DFT results

SrCaPd2Au8 in Imm2
functional: PBEsol
mean distance from Ca to its 18 nearest neighbours: 3.429 Å